CuInCl4 (I-4) | vdW-DF-cx | Voigt–Reuss–Hill shear modulus: 6.32 GPa | VRH Young's modulus: 16.25 GPa | C11: 16.16 GPa | C12: 10.18 GPa | C13: 10.57 GPa
W2TiCN2 (Amm2, #38) | PET-OMAD-S (machine-learned potential) | Voigt–Reuss–Hill shear modulus: 183.2 GPa | VRH Young's modulus: 461.6 GPa | ν (Hill average): 0.259 | longitudinal acoustic velocity (polycrystalline average): 6.695 km/s | transverse wave speed cT in a polycrystalline solid: 3.816 km/s | Debye temperature ΘD from the average sound velocity: 585.7 K